r²SCAN with HSE06 band edges predicts that Ge_Ga in AGGS (AgGaGeS4) (No. 82) has an emission width at 300 K (hole capture at charge 0) of 0.46 eV.

hybrid DFT (HSE06) predicts that the (100) barite-type barium selenate surface (top layer O, then Ba, from the bulk band edges) has an electron affinity of 0.95 eV.